First-principles data

Task: estimate the DFT-r2SCAN result for orthorhombic Ca3Ag4Si4 (Immm, orthorhombic).
Answer: volume 20.9 Å^3/atom

Q: What does r²SCAN+rVV10 give for Cs2NbAtBr5 (Fmm2)?
A: The heat of formation is -1.47 eV atom⁻¹.

Q: What does r²SCAN+rVV10 give for monoclinic Fr2PbS3 (C2/m, monoclinic)?
A: The mean Bader atomic volume of francium is 44.6 Å³, the mean Bader atomic volume of lead is 23.7 Å³ and the mean Bader atomic volume of sulfur is 38.1 Å³.

Task: estimate the DFT-r2SCAN result for orthorhombic Ta13W3 (Amm2, orthorhombic).
Answer: Fermi-level DOS projected onto Ta 5d orbitals (per eV per Ta atom) 0.93 and Fermi-level DOS projected onto W 5d orbitals (per eV per W atom) 0.71

Task: estimate the DFT-r2SCAN result for tetragonal V3Al (P4/mmm, tetragonal).
Answer: electric field gradient (EFG) V_zz at aluminum nuclei -1.23 ×10²¹ V/m², aluminum electric field gradient (EFG) asymmetry parameter 0.00, Al NQCC (absolute value) 4.38 MHz and Al NQR frequency ν_NQR (highest line) 1.31 MHz

Q: What does DFT-r2SCAN give for tetragonal RbTlPbF4 (I4mm, tetragonal)?
A: The volume is 20.6 Å^3/atom.

Task: estimate the DFT-r2SCAN result for monoclinic CaNbO2N (calcium niobium oxynitride) (P2_1/c, monoclinic).
Answer: energy spacing of the two uppermost valence bands 0.00 eV

Q: What does DFT-r2SCAN give for orthorhombic MoSnSb (Fddd, orthorhombic)?
A: The volume is 21.2 Å^3/atom.

Task: estimate the DFT-r2SCAN result for orthorhombic Sr2Pd3AsP2 (Immm, orthorhombic).
Answer: Fermi-level DOS projected onto Sr 4d orbitals (per eV per Sr atom) 0.18, Fermi-level DOS projected onto Pd 4d orbitals (per eV per Pd atom) 0.30, Fermi-level DOS projected onto As 4s orbitals (per eV per As atom) 0.017, Fermi-level DOS projected onto As 4p orbitals (per eV per As atom) 0.36 and Fermi-level DOS projected onto P 3p orbitals (per eV per P atom) 0.30

Q: What does DFT-r2SCAN give for tetragonal YPd9Al2 (P4/mmm, tetragonal)?
A: The unscreened free-carrier plasma energy ħω_p is 3.85 eV, the lowest bare plasma energy over all polarisations is 3.15 eV, the solar absorptivity of the opaque material is 41 %, the VLT (10 nm film) is 19 %, the width of the photon-energy range with hyperbolic dispersion is 0.00 eV and the mean imaginary part of the interband dielectric function from 800 to 2500 nm is 36.

Q: What does r²SCAN+rVV10 shifted to the HSE06 gap give for monoclinic AcSCl (P2_1/c, monoclinic)?
A: The absorption threshold for vertical transitions at α = 1 μm⁻¹ is 4.48 eV, the computed excess of the optical onset over the energy gap is 0.09 eV, the absorption threshold for vertical transitions at α = 10 μm⁻¹ is 4.65 eV, the direct absorption coefficient at 589 nm is 0.00 per μm and the ideal solar cell efficiency for a 0.5 μm thick absorber with direct absorption only is 0.0 %.

Task: estimate the DFT-r2SCAN result for cubic MgCo2S4 (magnesium cobalt sulfide) (Fd-3m, cubic).
Answer: elastic shear modulus 46.8 GPa, Young's modulus E 122 GPa, Poisson's ratio (μ) 0.31, crystal density 3.87 g/cm3, bulk modulus (K) 107 GPa and universal anisotropy index (5G_V/G_R + K_V/K_R − 6) 0.66

Q: What does r²SCAN+U+rVV10 give for KLiCrCl6 (C2)?
A: The ⟨μ_spin(Cr)⟩ including induced moments is 2 Bohr magnetons.

Task: estimate the DFT-HSE06 result for monoclinic KMoCl6 (C2/c, monoclinic).
Answer: size of the largest magnetic moment inside any molybdenum atomic sphere 0.70 Bohr magnetons

Task: estimate the r²SCAN+U result for rhombohedral Ni2GaSbO6 (R3, rhombohedral).
Answer: VB effective density of states at 300 K 1.2e+21 cm^-3, valence-band separation E_v1 − E_v2 within the VBM spin channel 0.00 eV and depth of the opposite-spin valence-band top below the VBM 0.04 eV

Q: What does r²SCAN+rVV10 give for triclinic C7H4N3OTl (P-1, triclinic)?
A: The number of electrons in occupied 2p states per O atom is 4.5, the mean energy of the filled oxygen 2p states measured from the valence band edge is -3.68 eV, the number of electrons in occupied 2p states per N atom is 3.3, the mean energy of the filled nitrogen 2p states measured from the valence band edge is -4.37 eV, the number of electrons in occupied 1s states per H atom is 0.7 and the mean energy of the filled hydrogen 1s states measured from the valence band edge is -6.60 eV.